Simulation summary

Formula & Functional & Remark & k_terrace per path for hopping (T = 25 °C) [s⁻¹] & k_terrace per path for hopping (T = 100 °C) [s⁻¹] & k_terrace per path for hopping (T = 250 °C) [s⁻¹] \\
\hline
isolated Rh adatom at an Co-alloyed B-type step edge on Rh(111) (Co in alternate edge sites) & transition-state theory on RPBE with PBEsol's prefactor & the same calculation in r2SCAN+rVV10 missed its lab check on barriers; the added element's arrangement is assumed & 2.6e+09 & 9.9e+09 & 4.7e+10 \\